the Boltzmann equation for a metal (r²SCAN, scaled by Ziman's formula, with PBEsol's spin-orbit correction) predicts that SnGaCa2 [Amm2, No. 38] has a phonon-limited resistivity at 77 K by Ziman's formula in r2SCAN, with any correction for spin-orbit coupling of 6.90 μΩ cm.
the Boltzmann equation for a metal (r²SCAN, scaled by Ziman's formula, with PBEsol's spin-orbit correction) gives HfIr2Zn [Fm-3m] a phonon-limited resistivity at 77 K by Ziman's formula in r2SCAN, with any correction for spin-orbit coupling of 1.81 μΩ cm.
the Boltzmann equation for a metal (r²SCAN, scaled by Ziman's formula, with PBEsol's spin-orbit correction) predicts that Ta2Co [I4/mcm] has a phonon-limited resistivity at 77 K by Ziman's formula in r2SCAN, with any correction for spin-orbit coupling of 10.34 μΩ cm.
the Boltzmann equation for a metal (r²SCAN, scaled by Ziman's formula, with PBEsol's spin-orbit correction) predicts that Pd4SnSb3 [Imm2] has a phonon-limited resistivity at 77 K by Ziman's formula in r2SCAN, with any correction for spin-orbit coupling of 3.99 μΩ cm.
the Boltzmann equation for a metal (r²SCAN, scaled by Ziman's formula, with PBEsol's spin-orbit correction) gives In3Te2Se2 [C2/m, No. 12] a phonon-limited resistivity at 77 K by Ziman's formula in r2SCAN, with any correction for spin-orbit coupling of 17.29 μΩ cm.
the Boltzmann equation for a metal (r²SCAN, scaled by Ziman's formula, with PBEsol's spin-orbit correction) gives Hf3MgO [Cmcm, No. 63] a phonon-limited resistivity at 77 K by Ziman's formula in r2SCAN, with any correction for spin-orbit coupling of 8.42 μΩ cm.
the Boltzmann equation for a metal (r²SCAN, scaled by Ziman's formula, with PBEsol's spin-orbit correction) gives Ir2Y2Ge [C2/c, No. 15] a phonon-limited resistivity at 77 K by Ziman's formula in r2SCAN, with any correction for spin-orbit coupling of 29.39 μΩ cm.
the Boltzmann equation for a metal (r²SCAN, scaled by Ziman's formula, with PBEsol's spin-orbit correction) predicts that VHfSi [P4/nmm, No. 129] has a phonon-limited resistivity at 77 K by Ziman's formula in r2SCAN, with any correction for spin-orbit coupling of 1.54 μΩ cm.